Computed values

DFT (r2SCAN) predicts that Yb2(C2O4)(HPO3)2·4H2O (P-1) has a conduction-band density-of-states effective mass of 15 m0, a CB effective density of states at 300 K of 1.4e+21 cm^-3, an energy of the next same-spin conduction band above the lowest conduction band of 0.00 eV, an absolute energy difference between the majority- and minority-spin conduction band edges of 3.22 eV, an effective mass (holes) of 6.4 m0 and a density of states effective mass of holes of 4.7 m0. r2SCAN+rVV10 gives BaSr2Sb2 (P-3m1) a conduction-band density-of-states effective mass of 1.4 m0, a CB effective density of states at 300 K of 4.1e+19 cm^-3, an energy separation to the next conduction band of 1.01 eV, an effective mass (holes) of 0.86 m0, a density of states effective mass of holes of 1.5 m0 and a Nv at 300 K of 4.6e+19 cm^-3. DFT (r2SCAN) predicts that NaPdAlF6 (P-31c) has a conduction-band density-of-states effective mass of 22 m0, a CB effective density of states at 300 K of 2.7e+21 cm^-3, an energy of the next same-spin conduction band above the lowest conduction band of 0.00 eV, an absolute energy difference between the majority- and minority-spin conduction band edges of 2.75 eV, an effective mass (holes) of 19 m0 and a density of states effective mass of holes of 17 m0. DFT (r2SCAN) predicts that FrRb2Au3 (P4/mmm) has a conduction-band density-of-states effective mass of 0.52 m0, a CB effective density of states at 300 K of 9.5e+18 cm^-3, an energy separation to the next conduction band of 1.10 eV, an effective mass (holes) of 0.23 m0, a density of states effective mass of holes of 0.21 m0 and a Nv at 300 K of 2.5e+18 cm^-3. r2SCAN+rVV10 predicts that AgScZrSe4 (Imma) has a conduction-band density-of-states effective mass of 0.30 m0, a CB effective density of states at 300 K of 4.1e+18 cm^-3, an energy separation to the next conduction band of 0.13 eV, an effective mass (holes) of 0.48 m0, a density of states effective mass of holes of 0.60 m0 and a Nv at 300 K of 1.2e+19 cm^-3. DFT (r2SCAN) predicts that CuMoC2O4NH5 (P-1) has a conduction-band density-of-states effective mass of 11 m0, a CB effective density of states at 300 K of 9.6e+20 cm^-3, an energy of the next same-spin conduction band above the lowest conduction band of 0.00 eV, an effective mass (holes) of 17 m0, a density of states effective mass of holes of 11 m0 and a Nv at 300 K of 8.9e+20 cm^-3. r2SCAN+U predicts that Ba2YCr3O7 (Pmmm) has a conduction-band density-of-states effective mass of 3.9 m0, a CB effective density of states at 300 K of 1.9e+20 cm^-3, an energy of the next same-spin conduction band above the lowest conduction band of 0.23 eV, an effective mass (holes) of 1.1 m0, a density of states effective mass of holes of 1.4 m0 and a Nv at 300 K of 4.3e+19 cm^-3. DFT (r2SCAN) predicts that K2NF7 (P-1) has a conduction-band density-of-states effective mass of 13 m0, a CB effective density of states at 300 K of 1.2e+21 cm^-3, an energy of the next same-spin conduction band above the lowest conduction band of 0.00 eV, an absolute energy difference between the majority- and minority-spin conduction band edges of 4.74 eV, an effective mass (holes) of 20 m0 and a density of states effective mass of holes of 17 m0.